{"formula": "aqueous [Al(C6H5O)(H2O)5]²⁺", "case": "octahedral, singlet, ligand bound by 1 phenolic O; ligand, in any protonation state: phenolate", "xc": "B3LYP-D4/C-PCM with no outer waters", "bond length from Al to the ligand's phenolic O [Å]": 1.773, "shortest Al–O(water) distance [Å]": 1.930, "longest Al–water bond distance [Å]": 1.951}